{"formula": "hexagonal antiperovskite Ba3NSb", "sg": "P63/mmc, no. 194", "xc": "DFT-PBE", "mean atomic volume [A^3/atom]": 33.7}
{"formula": "Hf2WTi2C5", "sg": "R3m, no. 160", "xc": "revPBE", "density of states within about 0.4 eV of the Fermi energy [states/eV per atom]": 0.241}
{"formula": "Cu2O", "sg": "Pn-3m, no. 224", "measured": "band gap 2.1 eV (direct)", "xc": "vdW-DF-cx", "calculated band gap Eg [eV]": 0.47}
{"formula": "Ir2AlSi2(10-10) slab", "sg": "P-3m1, no. 164", "case": "3.6 Å slab", "xc": "PET-OMat-S (machine-learned potential)", "γ_surf [J/m2]": 1.83}